| Formula | Space group | Case | Method | Remark | Specific surface energy [J/m2] |
|---|---|---|---|---|---|
| hexagonal Sc<sub>3</sub>Ru<sub>3</sub>BP<sub>2</sub> | P-62m, no. 189 | (10-10) surface plane, 16.9 Å thick film | HSE | doubtful: it includes the strain energy of another functional's geometry | 2.3 |
| CuSbSe | Pmn21 | (100) surface, 7.7 Å film | PET-MAD-S 1.6 (machine-learned potential) | - | 0.3 |
| NiCuAl3 | R3m | (11-20) surface, 5.5 Å film | HISS | doubtful: it includes the strain energy of another functional's geometry | 1.5 |
| rhombohedral SrHfSb<sub>2</sub> | R-3m, no. 166 | (11-20) surface plane, 8.4 Å thick film | r²SCAN | - | 0.8 |
| monoclinic CoAgCu | C2/m, no. 12 | (110) surface plane, 10.1 Å thick film | GGA-PBEsol | - | 1.7 |
| perovskite GdTiO<sub>3</sub> | - | (001) surface plane, 8.0 Å thick film | MACE-MPA-0 (machine-learned potential) | - | 1.1 |
| tetragonal LaPdGe<sub>2</sub>Si | I4mm, no. 107 | (100) surface plane, 11.1 Å thick film | HSE12s | doubtful: it includes the strain energy of another functional's geometry | 0.9 |
| monoclinic RbTlO | C2/m, no. 12 | (110) surface plane, 10.6 Å thick film | r²SCAN | - | 0.3 |
| monoclinic Ag<sub>2</sub>In<sub>3</sub> | C2/m, no. 12 | (100) surface plane, 4.5 Å thick film | rev-vdW-DF2 | doubtful: it includes the strain energy of another functional's geometry | 0.6 |
| hexagonal tantalum diboride | - | (10-11) surface plane, 4.1 Å thick film | r²SCAN+SOC | - | 1.9 |
| TaAu5 | C2/m | (110) surface, 8.3 Å film | PET-OMAD-S (machine-learned potential) | - | 1.5 |
| Zn2Ga2Al3 | C2/m | (100) surface, 11.4 Å film | GGA-PBEsol | - | 0.9 |
| tetragonal LaIrGa<sub>3</sub> | I4mm, no. 107 | (100) surface plane, 4.3 Å thick film | SCAN+rVV10 | doubtful: it includes the strain energy of another functional's geometry | 1.4 |
| monoclinic Zr<sub>2</sub>NiSi<sub>2</sub> | C2/m, no. 12 | (010) surface plane, 3.9 Å thick film | r²SCAN | - | 2.4 |
| orthorhombic Ca<sub>2</sub>GaSi | Amm2, no. 38 | (010) surface plane, 6.6 Å thick film | r²SCAN | - | 1.1 |
| trigonal BaCo<sub>2</sub>F<sub>6</sub> | P-31m, no. 162 | (11-20) surface plane, 10.6 Å thick film | r²SCAN | - | 0.5 |
| tetragonal Ta<sub>3</sub>Au | P4/mmm, no. 123 | (110) surface plane, 4.8 Å thick film | GGA-PBEsol | - | 2.3 |
| rhombohedral Sn<sub>3</sub>P<sub>4</sub> | R-3m, no. 166 | (11-20) surface plane, 8.2 Å thick film | r²SCAN+D3(BJ)-ATM | - | 0.6 |
| tetragonal Sc<sub>3</sub>Ni<sub>2</sub>Ga | P4/mmm, no. 123 | (110) surface plane, 11.2 Å thick film | PET-OMat-S (machine-learned potential) | - | 1.2 |
| tetragonal BaSr<sub>2</sub>Zn | P4mm, no. 99 | (110) surface plane, 11.4 Å thick film | r²SCAN+SOC | doubtful: it includes the strain energy of another functional's geometry | 0.4 |
| tetragonal Ti<sub>4</sub>CrGe<sub>3</sub> | I4/mcm, no. 140 | (101) surface plane, 4.4 Å thick film | GGA-PBEsol | - | 2.0 |
| monoclinic Au<sub>3</sub>Ag<sub>4</sub>Sn<sub>2</sub> | C2/m, no. 12 | (001) surface plane, 16.7 Å thick film | PET-OMAD-S (machine-learned potential) | - | 1.1 |
| Au8Zn2Sn | C2/m | (100) surface, 21.2 Å film | vdW-DF2 | doubtful: it includes the strain energy of another functional's geometry | 0.3 |
| orthorhombic Ca<sub>2</sub>BN<sub>2</sub>Cl | Pnma, no. 62 | (001) surface plane, 13.4 Å thick film | GGA-PBEsol | - | 1.7 |
| orthorhombic copper germanium selenide | - | (010) surface plane, 11.7 Å thick film | r²SCAN+D3(BJ) | doubtful: it includes the strain energy of another functional's geometry | 0.5 |
| tetragonal Ag<sub>8</sub>In | I4/mmm, no. 139 | (001) surface plane, 4.1 Å thick film | r²SCAN | - | 1.0 |
| tetragonal La<sub>3</sub>Si<sub>2</sub>C<sub>2</sub> | I4/mmm, no. 139 | (100) surface plane, 3.8 Å thick film | r²SCAN+SOC | doubtful: it includes the strain energy of another functional's geometry | 1.0 |
| trigonal Nb<sub>2</sub>W<sub>3</sub>Mo<sub>4</sub> | P-3m1, no. 164 | (11-20) surface plane, 6.7 Å thick film | r²SCAN | - | 3.2 |
| rhombohedral Sc<sub>4</sub>Pd<sub>2</sub>NiZn | R-3m, no. 166 | (11-20) surface plane, 11.5 Å thick film | GGA-PBEsol | - | 1.3 |
| orthorhombic Ga<sub>2</sub>BN<sub>3</sub> | Imm2, no. 44 | (100) surface plane, 8.8 Å thick film | HSE12s | doubtful: it includes the strain energy of another functional's geometry | 1.5 |
| tetragonal Ta<sub>2</sub>WC<sub>3</sub> | I4/mmm, no. 139 | (001) surface plane, 13.2 Å thick film | LDA | doubtful: it includes the strain energy of another functional's geometry | 1.7 |
| monoclinic Fe<sub>2</sub>Pt<sub>2</sub>Pd<sub>5</sub> | C2/m, no. 12 | (010) surface plane, 3.8 Å thick film | GGA-PBEsol | - | 2.1 |